Pt(111)-supported Nb5 cluster, most stable of the structures adsorbed flat by r²SCAN+rVV10 (remark: the program warned about an electronic state) -> smallest Nb-Nb separation within the cluster 2.65 angstrom, minimum distance to surface Pt atoms 2.50 angstrom, net atomic charge summed over the cluster, Bader method 3.84 e, net spin magnetization of the cluster by Hirshfeld partitioning 4.2 μB, cluster adhesion energy referenced to the unrelaxed gas-phase cluster in its supported shape (positive means bound) 20.61 eV
cluster of 6 niobium atoms on a bare (101̄0)-oriented wurtzite ZnO substrate, most stable of the structures adsorbed flat by r²SCAN+rVV10 (remark: the flat form isn't level) -> smallest Nb-Nb separation within the cluster 2.39 angstrom, minimum distance to surface O atoms 1.95 angstrom, net atomic charge summed over the cluster, Bader method 2.39 e, net spin magnetization of the cluster by Hirshfeld partitioning 2.0 μB, cluster adhesion energy referenced to the unrelaxed gas-phase cluster in its supported shape (positive means bound) 12.17 eV
Nb_4 cluster on the clean distorted cubic TaN(100) surface, most stable 3D or vertical isomer by DFT (PBEsol) (remark: a soft, vacancy-free slab, unlike the real crystal) -> smallest Nb-Nb separation within the cluster 2.54 angstrom, minimum distance to surface N atoms 2.04 angstrom, net atomic charge summed over the cluster, Bader method 0.91 e, net spin magnetization of the cluster by Hirshfeld partitioning 2.0 μB, cluster adhesion energy referenced to the unrelaxed gas-phase cluster in its supported shape (positive means bound) 8.24 eV
supported Nb_2 cluster on a single layer of MoTe₂, most stable of the structures adsorbed flat by r²SCAN+rVV10 (remark: the flat form isn't level) -> smallest Nb-Nb separation within the cluster 2.19 angstrom, minimum distance to surface Te atoms 2.70 angstrom, net atomic charge summed over the cluster, Bader method 0.66 e, net spin magnetization of the cluster by Hirshfeld partitioning 0.6 μB, cluster adhesion energy referenced to the unrelaxed gas-phase cluster in its supported shape (positive means bound) 2.35 eV
3-atom Nb cluster on hydroxylated α-Al₂O₃(0001), with 15.3 bridging OH per nm², most stable 3D or vertical isomer by r²SCAN+rVV10 (remark: may include a change of the surface itself) -> smallest Nb-Nb separation within the cluster 2.25 angstrom, minimum distance to surface O atoms 2.20 angstrom, net atomic charge summed over the cluster, Bader method 0.29 e, net spin magnetization of the cluster by Hirshfeld partitioning 1.0 μB, cluster adhesion energy referenced to the unrelaxed gas-phase cluster in its supported shape (positive means bound) 2.43 eV
adsorbed 3-atom Nb cluster on the bare NiSi(010) surface, indexed in Pnma with the shortest axis as b, putative ground state, reactive adsorption included by r²SCAN+rVV10 (remark: may include a change of the surface itself; it reacts with the surface, and a lower structure may well be missing; the thin slab distorts; the surface is metastable, as it has a lower form) -> smallest Nb-Nb separation within the cluster 2.90 angstrom, minimum distance to surface Si atoms 2.45 angstrom, net atomic charge summed over the cluster, Bader method 2.72 e, net spin magnetization of the cluster by Hirshfeld partitioning 0.0 μB, cluster adhesion energy referenced to the unrelaxed gas-phase cluster in its supported shape (positive means bound) 18.16 eV
5-atom niobium cluster on the bare (0001) face of β-Si₃N₄, most stable 3D or vertical isomer by r²SCAN+rVV10 (remark: an atom lies within the surface; the surface is metastable, as it has a lower form) -> smallest Nb-Nb separation within the cluster 2.34 angstrom, minimum distance to surface N atoms 2.01 angstrom, net atomic charge summed over the cluster, Bader method 5.07 e, net spin magnetization of the cluster by Hirshfeld partitioning 1.6 μB, cluster adhesion energy referenced to the unrelaxed gas-phase cluster in its supported shape (positive means bound) 23.38 eV